Computed values

r2SCAN+U run on MnO4Ti (C2/m, no. 12) finished: calculated E_g = 2.24 eV